r2SCAN+rVV10 gives Pd5 cluster on Pt(111) (lowest-energy flat-lying configuration) (remark: the program warned about an electronic state) a smallest Pd-Pd separation within the cluster of 2.69 Å, a distance to the nearest surface Pt atom of 2.61 Å, a q_B(cluster) of 0.30 e, a net Hirshfeld spin moment of the cluster of 0.0 μ_B and a cluster–support adhesion energy, E_adh (gas-phase cluster fixed in the adsorbed geometry as reference, positive for binding) of 12.04 eV.